First-principles data

According to DD-PBE0 on HSE06 geometries, the vacancy–hydrogen complex (V_N–Hᵢ) in beta-Si₃N₄ (charge -1, spin 1/2, on the N site with 3 Si at a mean 1.74 Å, about C1 symmetry, nucleus: Si with 1 H at 1.58 Å and 3 N at 1.74 to 1.77 Å, with the most spin) (remark: this charge is never the stable one) has a N↑ − N↓ in the atom's Voronoi cell of 0.294 electrons. At the PBEsol on HSE06 geometries level, the palladium–hydrogen complex (Pd_Si–Hᵢ) in diamond cubic Si (Fd3̄m) (charge 0, spin 1/2, about C1 symmetry, nucleus: Pd with 1 H at 1.66 Å and 4 Si at 2.33 to 2.44 Å, part of the defect, 2.41 Å from the atom with the most spin) shows a N↑ − N↓ in the atom's Voronoi cell of 0.155 electrons. At the DD-PBE0 on HSE06 geometries level, the nitrogen–hydrogen complex (N_O–Hᵢ) in monoclinic HfO₂ (charge -1, spin 1/2, on the O site with 3 Hf at a mean 2.08 Å, about C1 symmetry, nucleus: Hf with 7 O at 2.05 to 2.26 Å, 5.71 Å from the atom with the most spin) (remark: this charge is never the stable one) shows a N↑ − N↓ in the atom's Voronoi cell of 0.011 electrons. At the r2SCAN on HSE06 geometries level, a beryllium-on-silicon substitution (Be_Si) in α-quartz SiO₂ (P3₂21) (charge -1, spin 1/2, about C1 symmetry, nucleus: Si with 4 O at 1.61 to 1.62 Å, 1.61 Å from the atom with the most spin) shows a N↑ − N↓ in the atom's Voronoi cell of 0.002 electrons. According to DD-PBE0 on HSE06 geometries, Cl on C's site next to a vacancy of Si in 4H-SiC (P63mc) (4H polytype, charge +1, spin 1, on the hexagonal site of Si and the quasi-cubic site of C, about Cs symmetry, nucleus: Si with 4 C at 1.83 to 1.91 Å, 1.83 Å from the atom with the most spin, mean of 2 alike) has a N↑ − N↓ in the atom's Voronoi cell of 0.003 electrons. According to r2SCAN on HSE06 geometries, a vacancy (V_C) in diamond (C) (charge -2, spin 1, about C3v symmetry, nucleus: C with 4 C at 1.49 to 1.55 Å, 1.49 Å from the atom with the most spin, mean of 3 alike) has a N↑ − N↓ in the atom's Voronoi cell of -0.009 electrons.